| formula | case | functional | remark | Φ_coated − Φ_uncoated (step in E_vac at zero band bending) [eV] |
|---|---|---|---|---|
| adsorbate-free wurtzite-structure ZnO(10-10) | ordered monolayer of the sulfonic acid C8H18O3S (R-SO3H → RSO3* + H*, R = octyl, H* on a surface anion), coverage 2.98 molecules nm⁻², 1 per surface cell | rev-vdW-DF2 | this kind of calculation missed its lab check; such changes were mostly too negative | 0.11 |